DFT results

Formula	Symmetry	Functional	Calculated band gap [eV]
tetragonal KSbF$_{6}$	P4$_{2}$/mcm	HSE06	7.72